DFT results

Within optB88-vdW//rev-vdW-DF2, the reaction AlH3(N(CH3)3)* → AlH3* + N(CH3)3* on Al-terminated RuAl(100) precovered with 2.5 acac per nm² (1.61 nm² cell, acac: acetylacetonate) (remark: the same calculation in rev-vdW-DF2 missed its lab check on clean surfaces' barriers; the barrier may be too high, as the path starts above the reactants' lowest state) is found to have a barrier height from the adsorbed reactant to the transition state of 0.99 eV and an Ea,app (from the gas-phase reactant) of -0.89 eV.